First-principles data

Within HSE06, the nitrogen vacancy with an added chlorine atom near the interface of SiO<sub>2</sub> deposited on the polar faces of GaN (d = 1.3 Å into GaN, interface 1: Ga-polar GaN(0001)/SiO<sub>2</sub>) (remark: one site in one model; the defect moves or rebonds away from this site; includes a wider rearrangement of the stack; its rebonding leaves an atom further out short of a bond; not checked against measurements) is found to have a chlorine binding energy (positive when bound, relative to the free atom) for a charge-conserving reaction at q = +2 of 2.57 eV. Within r2SCAN, a Si dangling bond (backed by two C and one N) with an added Cl near the nitrided SiO<sub>2</sub>/4H-SiC(11-20) interface (0.7 Å into the 4H-SiC from interface 2) (remark: one site in one model; the site was built around H, so may be tight; a lower structure may be missing; not checked against measurements) is found to have a chlorine binding energy (positive when bound, relative to the free atom) for a charge-conserving reaction at q = 0 of 4.04 eV, an E<sub>b</sub>(Cl) (free-atom reference, E<sub>F</sub> = E<sub>V</sub> of 4H-SiC, positive if bound) of 3.11 eV, a binding energy with respect to free atomic chlorine for a mid-gap Fermi level in 4H-SiC (positive means favourable) of 4.04 eV and an E<sub>bind</sub>(Cl) (isolated-atom reference, exothermic positive, E<sub>F</sub> = E<sub>CBM</sub> of 4H-SiC) of 3.81 eV. Within r2SCAN, an aluminum dangling bond with three N neighbours plus an added Cl atom, near the interface of Si<sub>3</sub>N<sub>4</sub> grown on the polar faces of Al<sub>0.25</sub>Ga<sub>0.75</sub>N (interface 1: metal-face Al<sub>0.25</sub>Ga<sub>0.75</sub>N(0001)/Si<sub>3</sub>N<sub>4</sub>, 0.7 Å into Al<sub>0.25</sub>Ga<sub>0.75</sub>N) (remark: one site in one model; the site was built around H, so may be tight; a lower structure may be missing; not checked against measurements) is found to have a chlorine binding energy (positive when bound, relative to the free atom) for a charge-conserving reaction at q = 0 of 3.60 eV, an energy cost of removing the bound Cl as a free atom with the Fermi energy at the valence band edge E<sub>v</sub> of Al<sub>0.25</sub>Ga<sub>0.75</sub>N of 1.07 eV, a binding energy with respect to free atomic chlorine for a mid-gap Fermi level in Al<sub>0.25</sub>Ga<sub>0.75</sub>N (positive means favourable) of 2.52 eV and a Cl binding energy E<sub>b</sub> (free-atom reference, positive if bound, E<sub>F</sub> at the Al<sub>0.25</sub>Ga<sub>0.75</sub>N CBM) of 3.60 eV.